r²SCAN gives the (101) surface of B19 MoIr (Pmma) (ending in Mo over Ir) an E_surf of 3.22 J m⁻².

r²SCAN gives the (110) surface plane of chalcopyrite CdSiAs2 (As termination above CdSi) an E_surf of 0.63 J m⁻².

r²SCAN predicts that the (331) surface plane of antifluorite Li2O (Li termination above O) has an E_surf of 0.94 J m⁻².

r²SCAN+rVV10 predicts that the (102) surface plane of GaAuCu2Te4 (I-42m, No. 121) (GaAuCu2Te4 termination above GaAuCu2Te4) has an E_surf of 0.49 J m⁻².

r²SCAN+rVV10 predicts that the (001) surface of I-Cu2WS4 (I-42m) (ending in 2 S over Cu2W) has an E_surf of 0.17 J m⁻².

r²SCAN predicts that the (1-10) surface plane of Sc3AuO6 (P-1, No. 2) (a half layer of O termination above O) has an E_surf of 1.11 J m⁻².

r²SCAN+rVV10 predicts that the (110) surface plane of La3PbI3 (I4132, No. 214) (a half layer of La2I4 termination above La3PbI3) has an E_surf of 0.54 J m⁻².

r²SCAN predicts that the (001) surface plane of Ir2BaSi9 (C2/c, No. 15) (Si termination above 2 Si) has an E_surf of 1.36 J m⁻².

r²SCAN gives the (100) surface of Sc2TiO5 (Cmc21) (ending in Sc2TiO5 over Sc2TiO5) an E_surf of 1.00 J m⁻².

r²SCAN+rVV10 gives the (110) surface plane of chalcopyrite ZnSiSb2 (ZnSiSb2 termination above ZnSiSb2) an E_surf of 0.76 J m⁻².

r²SCAN gives the (01-12) surface plane of W3Y2Ba6O18 (R-3m, No. 166) (Y termination above BaO) an E_surf of 1.27 J m⁻².

r²SCAN gives the (110) surface of FeZn13 (C2/m) (ending in Zn over 2 Zn) an E_surf of 1.04 J m⁻².

r²SCAN+rVV10 gives the (001) surface of La4C2Br5 (Immm) (ending in LaBr2 over C) an E_surf of 0.28 J m⁻².

r²SCAN gives the (001) surface of UTeS (Pnma) (ending in Te over U) an E_surf of 0.55 J m⁻².

r²SCAN predicts that the (001) surface plane of antipovite (Cu5O10P2) (2 O termination above Cu) has an E_surf of 0.46 J m⁻².

r²SCAN predicts that the (101) surface plane of KCN (Pmmn, No. 59) (CN termination above K) has an E_surf of 0.13 J m⁻².